Computed values

1. gas-phase dissociation Ga(NMe2)2 → Ga(NMe2) + NMe2: ωB97M-V//ωB97X-D3(BJ) (remark: not checked against measurements) bond dissociation energy at 0 K 0.95 eV
2. gas-phase dissociation Fe(CO)4(SMe2) → Fe(CO)4 + Me2S: ωB97M-V//ωB97X-D3(BJ) (remark: not checked against measurements; the double hybrid and the other functionals disagree; a ground state's spin is unsure) bond dissociation energy at 0 K 1.06 eV
3. the gas-phase dissociation SnCp2 → SnCp + Cp: B2GP-PLYP-D3(BJ)//ωB97X-D3(BJ) (remark: not checked against measurements) bond dissociation energy at 0 K 2.89 eV
4. vapor-phase elimination of atomic F from BF(NH2)2 to give B(NH2)2: PBE0-D3(BJ)//ωB97X-D3(BJ) (remark: not checked against measurements) bond dissociation energy at 0 K 7.01 eV
5. vapor-phase elimination of atomic H from (CH2SiH3)2 to give SiH3CH2CH2SiH2, parent molecule: 1,4-disilabutane: ωB97M-V//ωB97X-D3(BJ) (remark: not checked against measurements) bond dissociation energy at 0 K 3.95 eV
6. Ge(NH2)2(g) dissociating to Ge(NH2)(g) and NH2(g): PBE0-D3(BJ)//ωB97X-D3(BJ) (remark: not checked against measurements) bond dissociation energy at 0 K 3.50 eV
7. the gas-phase dissociation HfCl4(C2H4) → HfCl4 + C2H4: B2GP-PLYP-D3(BJ)//ωB97X-D3(BJ) (remark: not checked against measurements) bond dissociation energy at 0 K 0.23 eV
8. gas-phase dissociation GaHEt2 → GaEt2 + H: B2GP-PLYP-D3(BJ)//ωB97X-D3(BJ) (remark: not checked against measurements) bond dissociation energy at 0 K 3.32 eV
9. the gas-phase dissociation N2H4 → N2H3 + H, parent molecule: hydrazine: B2GP-PLYP-D3(BJ)//ωB97X-D3(BJ) (remark: not checked against measurements) bond dissociation energy at 0 K 3.36 eV
10. gas-phase dissociation BHEt → BH + C2H5: ωB97M-V//ωB97X-D3(BJ) (remark: not checked against measurements) bond dissociation energy at 0 K 3.40 eV
11. the gas-phase dissociation HOF → OF + H: ωB97M-V//ωB97X-D3(BJ) (remark: not checked against measurements) bond dissociation energy at 0 K 4.14 eV
12. SiF2(NiPr2)(g) dissociating to SiF2(g) and NiPr2(g): PBE0-D3(BJ)//ωB97X-D3(BJ) (remark: not checked against measurements) bond dissociation energy at 0 K 2.07 eV